Calculated properties

Q: What does LAK on r2SCAN geometries give for a Zn atom (bonded to 4 O; 3.29 Å from the defect) at an O vacancy holding one H (charge +1; as H on metal; the missing O was bonded to 2 Ga and 1 Zn; nearest metals Ga at 1.7 Å, Zn at 2.1 Å, Ga at 2.8 Å, Zn at 2.9 Å and In at 3.4 Å) in amorphous In-Ga-Zn oxide (In:Ga:Zn = 2:1:2) (remark: such values missed their lab check; a learned potential made the glass; includes a lasting rearrangement of the glass)?
A: The ⁶⁷Zn C_Q is 28.6 MHz.

Q: What does ωB97M-V/SMD//B3LYP-D4 give for F⁻-induced cleavage of the Si-C bond of SiF₃-CH₂Cl in water (cluster model of an as-deposited or plasma-treated low-k film) (3 extra explicit H2O, [etchant] = 1 M, associative pathway) (remark: this method missed its lab check; no saddle was found, so a constrained structure stands in for it)?
A: The electronic energy of the first transition state (Si-F bond formation) relative to the separated reactants is -27.0 kJ mol⁻¹.

Task: estimate the binary-encounter-Bethe (BEB) theory on G0W0 levels//ωB97X-D3(BJ) result for gaseous In(allyl)Me (name: (allyl)(methyl)indium) (remark: not checked against measurements).
Answer: total cross section for ionization by electron impact at 50 eV 16.1 Å², total cross section for ionization by electron impact at 70 eV 16.8 Å², total cross section for ionization by electron impact at 100 eV 16.1 Å², total cross section for ionization by electron impact at 200 eV 12.7 Å², total cross section for ionization by electron impact at 500 eV 7.53 Å² and total cross section for ionization by electron impact at 1000 eV 4.60 Å²

Q: What does HSE06-D3(BJ)//r2SCAN+rVV10 with a CCSD(T) cluster correction give for the etch step (*O)2SiF2 + HF(g) + NH3(g) → (*O)SiF3 + *OH + NH3(g) (HF breaking the Si-O back bond, with NH3 as the proton's relay; once the site has reacted with 1 HF) on α-cristobalite SiO₂(101) with a surface NH₂ density of 4.9 nm⁻² (cell area 1.63 nm²) (remark: r2SCAN+rVV10 missed its lab check on barriers; the products lie above the transition state; the saddle covers only part of the step; the surface is metastable, as it has a lower form)?
A: The forward barrier from the adsorbed state is 0.53 eV and the E(TS) − E(separated reactants) is -0.54 eV.

Task: estimate the HSE06 hybrid DFT result for an O vacancy near the interface of orthorhombic HfO2(100) on amorphous SiO2 (4.5 Å into the orthorhombic HfO2 from interface 1, at a site bonded to 3 Hf, Fermi level at the VBM of orthorhombic HfO2, against O2 molecules) (remark: one site in one model; a nearby site is lower; a lower state of another sort isn't counted; not checked against measurements).
Answer: ΔHf (q = +2) -1.57 eV

Task: estimate the HSE06 hybrid DFT result for an In_Hf center in o-hafnium oxide (Pca2₁) (charge 0, spin 1/2, about C1 symmetry, nucleus: O with 3 Hf at 2.10 to 2.22 Å and 1 O at 2.32 Å, 2.32 Å from the atom with the most spin) (remark: a lower, rearranged state exists; the electron may be partly the host's own).
Answer: ¹⁷O hyperfine coupling (Axx + Ayy + Azz)/3 -51.2 MHz, electron–nuclear dipolar coupling constant T for ¹⁷O (A∥ = A_iso + 2T) -65.3 MHz, eQV_zz/h at the ¹⁷O nucleus -5.77 MHz, asymmetry of the EFG tensor 0.11, ∫(ρ↑ − ρ↓) dV over the atom's Voronoi cell 0.402 electrons and net s-electron spin within the atom's projector augmented-wave sphere 0.009 electrons

Task: estimate the PBEsol ΔSCF on r2SCAN+rVV10 geometries result for a C atom (bonded to 3 H and Si; C-Si 1.85 Å) of intact adsorbed SiMe2(NMe2)2 on amorphous Al₂O₃ surface at a coverage of 7.2 F atoms per nm² (at a coverage of 0.90/nm²) (remark: its lab check passed, but had no case like this; one small patch, and a learned potential made the glass; the surface is metastable, as it has a lower form).
Answer: C 1s binding energy (referenced to the vacuum level of the adsorbate-free surface, calibrated to one measured line) 291.18 eV

Q: What does r2SCAN meta-GGA give for InAs (F-43m) with Al on 3.12% of the In sites (5.6×10²⁰ cm⁻³) (periodic array of neutral dopants, at the undoped r2SCAN+rVV10 lattice, no spin-orbit coupling) (remark: not checked against measurements)?
A: The free-carrier-to-dopant ratio n_free/N_dop (carriers in host bands) is 0.00.

Task: estimate the r2SCAN meta-GGA result for a nearest-neighbor Sn_Ge–V_Si pair in zinc blende Si₀.₅Ge₀.₅ (F4̄3m) (ordered phase of the alloy, minimum-energy defect configuration at each q) (remark: not checked against measurements).
Answer: lowest principal value of the elastic dipole tensor for q = -2, EF = E_VBM (positive = expansive) -21.2 eV, intermediate principal value of the elastic dipole tensor (positive = expansive) for charge state -2, Fermi level at the VBM 1.3 eV and maximum eigenvalue of the elastic dipole tensor Pij for q = -2 and EF = E_VBM (positive = expansive) 1.3 eV

Task: estimate the r2SCAN+rVV10 result for a gain peak (mostly the rock of CH3 bonded to N; the lower in wavenumber of 2 such) in the infrared difference spectrum (after less before, reacting groups only, field normal to the surface, 20 cm-1 line width) of the step Hf(NMe2)4 → Hf(NMe2)3* + NMe2* on Ir(111) with no preadsorbed species (1.0 nm² surface cell) (remark: not checked against measurements; the product may have lower forms).
Answer: IR intensity gain per cell, expressed as a single line of equal peak height 2.2 km/mol

Q: What does RPBE ΔSCF on r2SCAN+rVV10 geometries give for a surface N atom (bonded to 3 Ti, and to Si of the adsorbate; level with the adsorbate-free surface's top heavy atom) beside the adsorbed product of the step N-H* + SiH3(NiPr2) → N-SiH3* + HNiPr2 on (111) face of TiN with NH filling all positions of the missing next nitrogen layer (at a coverage of 1.08/nm²) (remark: its lab check passed, but had no case like this; an idealized termination; the product may have lower forms)?
A: The N 1s binding energy (referenced to the Fermi level, calibrated to one measured line) is 396.44 eV and the EB(N 1s) − EB(substrate N 1s) is -0.78 eV.

Task: estimate the r2SCAN+rVV10//rev-vdW-DF2 result for the reaction MoO(acac)2* → Mo(acac)2* + O* on Mo(111) (acac: acetylacetonate) (remark: the same calculation in rev-vdW-DF2 missed its lab check).
Answer: transition-state energy relative to the adsorbed reactant 0.74 eV